DFT results

Me2S2 adsorbed on α-cristobalite SiO2(101) with 4.9 single silanols per nm², 0.61 intact molecules per nm² | rev-vdW-DF2//r2SCAN+rVV10 (remark: the same calculation in r2SCAN+rVV10 missed its lab check) | adsorption energy, defined as E(adsorbate/surface) − E(surface) − E(free adsorbate): -0.54 eV